Relaxed structures from a DFT study of In on Al's site at the Al core of the 90° Shockley partial in AlAs (F-43m)

They can include metastable forms and reference structures, such as a clean host or a free molecule. Learned potentials proposed many of the starting structures, and made any amorphous part.

The defect in the dipole's cell (Al287As288In, charge +3, net moment 1 μB), relaxed in r2SCAN:
576
Lattice="19.6482 -19.728 0.0167 22.0094 19.728 -0.0284 0 0 16.0645" pbc="T T T"
As 10.991 -10.285 0.015
As 17.978 -10.27 0.005
Al 20.3 -9.451 0.004
As 20.335 -6.988 0.011
As 27.226 -6.992 0.008
Al 8.611 -6.177 0.01
Al 22.655 -6.163 0.007
Al 29.535 -6.203 0.028
As 8.53 -3.712 0.007
As 22.781 -3.699 0.008
As 29.6 -3.74 0.022
Al 18.189 -2.872 0.004
Al 25.105 -2.865 -0.002
As 18.511 -0.421 0.007
As 35.486 2.83 0.002
As 21.185 2.872 0.005
As 14.433 3.045 0.021
Al 23.522 3.709 -0.002
Al 16.72 3.788 0.027
As 30.653 6.103 0.035
As 16.767 6.222 0.023
As 23.633 6.166 0.002
Al 12.174 7.034 0.005
Al 19.068 7.017 0.011
Al 25.965 6.976 0.004
Al 32.992 6.953 -0.002
As 25.998 9.44 -0.003
As 12.16 9.459 0.002
As 19.074 9.465 0.011
Al 14.467 10.244 0.038
Al 21.376 10.287 -0.003
Al 28.325 10.253 0.006
As 21.328 12.746 -0.012
As 28.297 12.723 -0.014
Al 16.726 13.494 -0.002
Al 23.634 13.563 -0.019
Al 30.637 3.623 0.097
As 14.432 12.683 0.08
Al 31.919 -3.013 0.232
Al 13.968 0.667 0.315
As 32.478 -0.606 0.742
Al 11.658 0.668 1.456
As 34.782 -0.613 1.741
As 12.257 -3.596 1.897
As 28.839 -0.473 1.945
Al 24.35 0.426 1.938
Al 39.345 0.435 1.942
Al 6.499 3.763 1.947
As 22.031 19.308 1.936
As 16.997 -16.842 1.998
Al 19.309 -16.013 1.996
As 19.184 -13.557 2.005
As 26.079 -13.526 1.99
Al 14.482 -12.766 2.012
Al 21.492 -12.735 2.001
As 14.475 -10.28 2.009
As 21.453 -10.278 2.008
As 28.338 -10.255 2.006
Al 30.653 -9.498 2.021
Al 9.829 -9.436 2.028
Al 16.81 -9.448 2.013
Al 23.758 -9.45 2.009
As 30.641 -7.071 2.023
As 16.845 -6.973 2.02
As 23.784 -6.994 2.013
As 9.843 -6.94 2.014
Al 19.186 -6.161 2.018
Al 26.091 -6.179 2.012
Al 12.187 -6.095 1.968
As 5.029 -3.692 2.009
As 19.309 -3.694 2.024
As 26.186 -3.719 2.007
Al 35.149 -3.043 2.015
Al 7.353 -2.852 2.034
Al 21.656 -2.864 2.01
Al 28.494 -2.93 2.02
Al 14.694 -2.835 2.005
As 21.987 -0.412 1.992
Al 4.635 0.424 2.004
As 4.249 2.867 1.981
As 17.77 2.873 2.03
As 24.687 2.872 1.996
As 10.997 2.985 1.954
Al 34.205 3.578 2.014
Al 20.079 3.71 2.023
Al 27.058 3.672 2.003
Al 13.264 3.852 1.997
As 27.14 6.14 2.007
As 34.155 6.073 1.996
As 20.182 6.166 2.018
As 13.311 6.272 2.023
Al 29.487 6.943 2.046
Al 8.714 7.043 1.97
Al 15.624 7.019 2.029
Al 22.493 6.998 2.012
As 29.514 9.429 2.015
As 15.62 9.454 2.04
As 22.523 9.459 2.007
Al 17.919 10.267 2.019
Al 24.84 10.277 2.003
As 17.873 12.718 2.016
As 24.809 12.744 1.992
Al 20.163 13.553 1.998
Al 27.128 13.565 1.994
As 20.045 16.012 1.978
Al 22.331 16.849 1.968
Al 32.933 -6.293 2.129
As 7.031 -0.385 2.087
As 15.216 -0.426 2.111
Al 17.509 0.42 2.065
As 31.769 2.777 2.152
As 32.888 -3.86 2.269
Al 31.073 0.411 2.476
As 11.679 -0.388 3.729
Al 11.15 -2.806 3.947
As 38.133 -0.42 3.894
Al 27.685 0.413 3.9
Al 35.748 0.418 3.873
As 20.457 -16.852 4.006
Al 22.748 -16.015 4.005
As 15.685 -13.563 4.015
As 22.636 -13.565 4.011
Al 18.011 -12.737 4.013
Al 24.927 -12.733 4.009
As 10.995 -10.297 4.027
As 17.979 -10.273 4.018
As 24.886 -10.288 4.017
Al 20.301 -9.455 4.018
Al 27.183 -9.477 4.015
Al 13.316 -9.421 4.014
As 20.334 -6.992 4.022
As 27.18 -7.043 4.021
As 13.337 -6.926 4.002
Al 29.495 -6.327 4.029
Al 22.652 -6.165 4.02
Al 8.676 -6.069 4.02
Al 15.693 -6.133 4.034
As 29.484 -3.912 4.012
As 36.286 -3.766 4.043
As 22.77 -3.704 4.019
As 8.699 -3.546 4.011
Al 3.791 -2.891 4.004
Al 18.177 -2.857 4.037
Al 25.091 -2.879 4.012
As 3.459 -0.433 3.967
As 25.377 -0.423 3.983
Al 1.13 0.424 3.967
Al 20.9 0.422 4.039
As 28.209 2.833 4.033
As 14.323 2.88 3.982
As 21.207 2.871 4.024
As 35.467 2.859 4
As 7.616 3.027 3.986
Al 16.635 3.703 4.024
Al 23.54 3.706 4.01
Al 37.809 3.703 3.974
Al 9.897 3.85 3.958
As 16.726 6.157 4.032
As 23.649 6.169 4.014
As 9.867 6.272 3.975
Al 32.994 6.94 4.012
Al 19.034 6.98 4.023
Al 25.979 6.988 4.013
Al 12.168 7.053 4.023
As 19.057 9.434 4.022
As 12.154 9.479 4.027
As 26.02 9.461 4.008
Al 21.36 10.268 4.014
Al 28.351 10.291 4.014
As 21.317 12.728 4.004
As 28.353 12.782 3.997
Al 16.725 13.508 4.031
Al 23.621 13.549 3.996
As 23.5 16.009 3.978
Al 18.884 16.854 3.975
As 15.791 -3.66 4.053
As 18.547 -0.412 4.101
Al 14.035 0.424 4.08
Al 7.959 0.632 4.124
Al 30.623 3.617 4.148
As 30.649 6.097 4.077
Al 14.471 10.229 4.054
As 14.45 12.659 4.095
Al 31.695 -3.037 4.272
As 31.177 -0.621 4.806
Al 10.488 0.663 5.55
As 28.864 -0.618 5.781
As 34.813 -0.478 5.915
Al 39.304 0.423 5.916
As 22.01 19.31 5.937
As 16.972 -16.85 6.013
Al 19.291 -16.021 6.015
As 19.173 -13.563 6.024
As 26.075 -13.522 6.028
Al 14.517 -12.725 6.027
Al 21.483 -12.742 6.024
As 14.49 -10.251 6.024
As 21.444 -10.284 6.029
As 28.338 -10.251 6.024
Al 23.75 -9.46 6.026
Al 30.648 -9.477 6.05
Al 9.829 -9.441 6.032
Al 16.824 -9.441 6.029
As 16.858 -6.974 6.033
As 23.769 -7.007 6.031
As 9.841 -6.946 6.023
Al 19.196 -6.162 6.034
Al 26.077 -6.21 6.032
Al 12.179 -6.089 6.024
As 26.147 -3.76 6.028
As 5.007 -3.717 6.005
As 19.32 -3.701 6.039
As 12.234 -3.589 6.027
Al 28.457 -3.037 6.009
Al 7.325 -2.874 5.99
Al 21.664 -2.869 6.033
Al 35.127 -2.94 6.033
As 6.82 -0.44 5.98
As 22.001 -0.419 6.047
Al 4.508 0.425 5.986
Al 24.331 0.436 6.015
As 4.237 2.877 5.997
As 17.743 2.867 6.033
As 24.672 2.881 6.026
As 10.984 3.001 5.96
Al 20.066 3.698 6.025
Al 27.029 3.694 6.02
Al 34.285 3.69 6.044
Al 6.494 3.766 6.022
Al 13.298 3.765 5.997
As 13.296 6.204 6.016
As 20.174 6.157 6.028
As 27.131 6.156 6.027
As 34.204 6.153 6.019
Al 8.712 7.044 5.989
Al 15.606 6.993 6.039
Al 22.489 6.986 6.02
As 22.519 9.447 6.019
As 29.509 9.442 6.028
Al 17.914 10.246 6.029
Al 24.837 10.264 6.014
As 17.877 12.693 6.027
As 24.799 12.729 6.003
Al 27.118 13.546 5.999
Al 20.159 13.552 6.009
As 20.037 16.014 5.986
Al 22.323 16.85 5.98
As 30.639 -7.046 6.057
Al 32.943 -6.285 6.113
Al 14.645 -2.804 6.075
Al 17.351 0.428 6.089
Al 29.475 6.964 6.061
As 15.612 9.433 6.058
As 32.908 -3.849 6.197
As 14.945 -0.349 6.208
As 31.95 2.832 6.169
Al 32.598 0.455 6.483
As 10.188 -0.429 7.729
Al 10.834 -2.831 7.941
Al 27.929 0.417 7.917
Al 35.97 0.397 7.877
As 20.456 -16.855 8.023
Al 22.75 -16.02 8.028
As 15.687 -13.559 8.037
As 22.645 -13.563 8.031
Al 18.011 -12.734 8.036
Al 24.931 -12.705 8.032
As 10.991 -10.285 8.047
As 17.978 -10.27 8.039
As 24.903 -10.258 8.036
Al 20.301 -9.451 8.039
Al 13.318 -9.43 8.037
Al 27.207 -9.445 8.036
As 20.335 -6.988 8.044
As 27.226 -6.994 8.042
As 13.349 -6.942 8.026
Al 8.608 -6.182 8.027
Al 22.655 -6.163 8.041
Al 15.703 -6.149 8.044
As 36.279 -3.79 8.021
As 8.524 -3.72 8.007
As 22.781 -3.699 8.041
Al 3.799 -2.892 8.014
Al 25.105 -2.865 8.031
As 3.459 -0.432 8.017
As 25.54 -0.42 7.961
As 38.278 -0.433 7.959
Al 1.109 0.417 7.996
Al 7.906 0.416 7.964
Al 20.859 0.423 8.037
As 35.485 2.83 8.035
As 7.644 2.876 7.99
As 21.184 2.87 8.039
As 28.242 2.854 8.005
As 14.412 3.018 8.028
Al 23.521 3.707 8.032
Al 37.81 3.707 8.008
Al 9.867 3.831 7.962
Al 16.703 3.772 8.04
As 16.758 6.208 8.046
As 23.632 6.164 8.034
As 9.857 6.253 7.991
Al 12.167 7.025 8.016
Al 19.059 7.008 8.037
Al 25.964 6.973 8.035
Al 32.993 6.953 8.03
As 25.996 9.437 8.027
As 12.157 9.452 8.026
As 19.068 9.457 8.04
Al 28.324 10.249 8.035
Al 21.369 10.279 8.026
As 21.32 12.738 8.018
As 28.294 12.718 8.013
Al 16.724 13.492 8.028
Al 23.625 13.553 8.009
As 23.503 16.015 7.99
Al 18.887 16.831 8
Al 29.534 -6.204 8.059
As 15.816 -3.682 8.054
As 29.6 -3.74 8.053
Al 18.188 -2.872 8.052
As 18.513 -0.423 8.065
Al 30.638 3.623 8.129
As 30.654 6.103 8.066
Al 14.464 10.24 8.065
As 14.431 12.68 8.109
Al 31.919 -3.012 8.263
Al 13.953 0.632 8.298
As 32.48 -0.606 8.774
Al 11.611 0.698 9.367
As 34.784 -0.614 9.774
As 12.201 -3.537 9.949
As 11.002 3.011 9.939
As 16.995 -16.844 10.033
Al 19.306 -16.015 10.035
As 19.183 -13.559 10.04
As 26.085 -13.539 10.027
Al 14.481 -12.767 10.046
Al 21.491 -12.736 10.039
As 14.475 -10.281 10.044
As 21.454 -10.279 10.043
As 28.342 -10.265 10.041
Al 16.811 -9.452 10.049
Al 23.759 -9.45 10.045
Al 30.654 -9.501 10.048
As 23.786 -6.994 10.046
As 9.833 -6.94 10.041
Al 26.093 -6.18 10.045
Al 12.167 -6.06 10.006
As 4.988 -3.73 10.031
As 26.188 -3.72 10.039
Al 35.15 -3.044 10.047
Al 7.307 -2.919 10.018
Al 21.66 -2.866 10.046
As 6.911 -0.483 9.966
As 28.841 -0.474 9.976
As 21.992 -0.414 10.033
Al 4.577 0.419 10.027
Al 24.353 0.425 9.974
Al 39.34 0.433 9.983
As 4.26 2.868 10.017
As 24.687 2.871 10.029
Al 34.205 3.578 10.047
Al 6.524 3.744 9.983
Al 27.059 3.671 10.035
Al 13.261 3.878 9.979
As 27.139 6.138 10.039
As 34.154 6.073 10.029
As 20.174 6.162 10.047
As 13.312 6.29 10.041
Al 8.721 7.031 10.007
Al 15.628 7.025 10.05
Al 22.487 6.99 10.042
As 22.514 9.45 10.037
As 29.512 9.426 10.045
Al 17.92 10.269 10.049
Al 24.831 10.263 10.033
As 17.872 12.718 10.047
As 24.79 12.726 10.021
Al 27.107 13.535 10.02
Al 20.162 13.551 10.029
As 20.043 16.01 10.01
Al 22.328 16.846 10
As 22.023 19.305 9.987
Al 9.827 -9.436 10.056
As 30.641 -7.073 10.052
As 16.848 -6.978 10.059
Al 19.188 -6.165 10.054
As 19.314 -3.699 10.064
Al 28.495 -2.93 10.052
Al 14.657 -2.847 10.054
Al 17.485 0.425 10.11
As 17.754 2.875 10.056
Al 20.071 3.707 10.051
Al 29.486 6.941 10.077
As 15.621 9.459 10.068
Al 32.934 -6.294 10.159
As 15.154 -0.424 10.152
As 31.769 2.777 10.184
As 32.889 -3.861 10.301
Al 31.075 0.411 10.508
As 11.076 -0.321 11.736
As 38.133 -0.42 11.934
Al 27.69 0.413 11.932
Al 35.748 0.418 11.908
As 20.466 -16.854 12.04
Al 22.759 -16.02 12.04
As 15.685 -13.566 12.048
As 22.641 -13.569 12.046
Al 18.01 -12.741 12.047
Al 24.933 -12.739 12.042
As 24.89 -10.292 12.05
Al 27.187 -9.481 12.048
Al 13.311 -9.417 12.043
As 13.328 -6.917 12.027
Al 8.642 -6.113 12.048
As 29.486 -3.914 12.044
As 8.607 -3.609 12.035
Al 3.791 -2.901 12.038
Al 25.096 -2.88 12.044
Al 10.994 -2.816 11.987
As 3.472 -0.441 12.02
As 25.383 -0.424 12.016
Al 1.14 0.421 12.012
In 8.26 0.476 11.973
As 35.465 2.858 12.033
As 7.69 3.032 12.011
As 14.311 2.98 12.014
Al 23.535 3.703 12.041
Al 37.807 3.7 12.008
Al 9.947 3.853 11.966
As 23.642 6.164 12.045
As 9.896 6.273 12.016
Al 32.992 6.942 12.044
Al 25.973 6.979 12.045
As 26.009 9.449 12.04
Al 21.361 10.269 12.046
Al 28.339 10.271 12.047
As 21.315 12.728 12.037
As 28.325 12.753 12.028
Al 23.62 13.546 12.029
As 23.498 16.007 12.012
Al 18.887 16.855 12.009
As 10.991 -10.294 12.059
As 17.98 -10.278 12.051
Al 20.302 -9.458 12.051
As 20.338 -6.996 12.055
As 27.182 -7.047 12.054
Al 29.497 -6.33 12.061
Al 22.656 -6.167 12.053
Al 15.689 -6.137 12.067
As 36.288 -3.763 12.077
As 15.783 -3.661 12.086
As 22.776 -3.707 12.051
Al 18.174 -2.862 12.07
As 18.529 -0.413 12.135
Al 20.893 0.422 12.072
Al 14.118 0.566 12.101
As 28.21 2.833 12.066
As 21.199 2.871 12.054
Al 16.657 3.735 12.053
As 30.648 6.097 12.11
As 16.728 6.181 12.063
Al 19.041 6.988 12.054
Al 12.186 7.072 12.05
As 19.058 9.44 12.053
As 12.16 9.494 12.057
Al 14.479 10.236 12.085
As 14.453 12.665 12.126
Al 16.729 13.511 12.064
Al 30.623 3.617 12.18
Al 31.697 -3.039 12.304
As 31.179 -0.622 12.837
As 28.866 -0.619 13.813
As 34.811 -0.479 13.948
Al 11.053 0.662 13.94
As 16.976 -16.85 14.045
Al 19.295 -16.023 14.047
As 14.49 -10.253 14.048
Al 12.166 -6.088 14.045
As 5 -3.725 14.045
As 12.195 -3.575 14.028
Al 28.459 -3.038 14.041
Al 4.598 0.42 14.002
Al 24.334 0.436 14.044
Al 39.312 0.424 13.953
As 4.268 2.869 14.022
As 11.032 3.048 14.022
Al 6.53 3.749 14.042
Al 8.724 7.037 14.025
Al 24.835 10.262 14.048
As 24.796 12.727 14.037
Al 27.114 13.538 14.035
Al 20.165 13.557 14.043
As 20.044 16.019 14.021
Al 22.331 16.853 14.018
As 22.022 19.312 13.981
As 19.175 -13.565 14.056
As 26.089 -13.535 14.054
Al 14.516 -12.727 14.057
Al 21.484 -12.744 14.055
As 21.446 -10.286 14.061
As 28.344 -10.257 14.058
Al 23.751 -9.461 14.056
Al 30.652 -9.477 14.085
Al 9.825 -9.442 14.068
Al 16.824 -9.445 14.058
As 16.861 -6.979 14.06
As 23.771 -7.008 14.063
As 30.641 -7.046 14.091
As 9.828 -6.946 14.058
Al 32.944 -6.285 14.147
Al 19.198 -6.166 14.063
Al 26.079 -6.21 14.063
As 26.149 -3.76 14.061
As 19.325 -3.705 14.064
Al 7.317 -2.899 14.054
Al 21.668 -2.87 14.062
Al 35.127 -2.94 14.066
Al 14.612 -2.814 14.089
As 6.934 -0.456 14.058
As 22.004 -0.421 14.071
Al 17.334 0.447 14.111
As 17.734 2.881 14.067
As 24.671 2.88 14.057
Al 20.066 3.701 14.057
Al 27.029 3.694 14.052
Al 34.283 3.69 14.077
Al 13.337 3.836 14.076
As 20.172 6.16 14.061
As 27.129 6.155 14.06
As 34.202 6.153 14.051
As 13.313 6.257 14.057
Al 15.627 7.017 14.081
Al 22.489 6.986 14.053
Al 29.473 6.962 14.095
As 22.517 9.447 14.053
As 29.506 9.44 14.062
As 15.621 9.452 14.093
Al 17.924 10.257 14.064
As 17.882 12.702 14.061
As 32.908 -3.849 14.23
As 14.86 -0.336 14.232
As 31.949 2.832 14.202
Al 32.596 0.455 14.516
As 10.235 -0.466 15.89
Al 27.929 0.417 15.949
Al 35.968 0.398 15.908
As 20.467 -16.855 16.05
Al 22.761 -16.024 16.048
As 13.351 -6.951 16.038
Al 10.86 -2.881 16.003
As 3.525 -0.418 16.041
As 25.54 -0.42 15.991
As 38.276 -0.432 15.99
Al 1.151 0.42 16.025
As 7.663 2.894 16.033
As 28.241 2.854 16.038
Al 37.81 3.708 16.039
As 9.868 6.254 16.03
As 23.519 16.026 16.028
Al 18.889 16.832 16.033
As 15.686 -13.558 16.067
As 22.649 -13.567 16.058
Al 18.011 -12.734 16.067
Al 24.934 -12.707 16.053
As 24.905 -10.259 16.063
Al 13.319 -9.436 16.06
Al 27.207 -9.442 16.064
Al 15.703 -6.15 16.064
As 36.281 -3.788 16.054
As 15.816 -3.679 16.057
Al 3.817 -2.881 16.057
Al 7.949 0.446 16.06
Al 20.86 0.425 16.054
Al 9.893 3.832 16.05
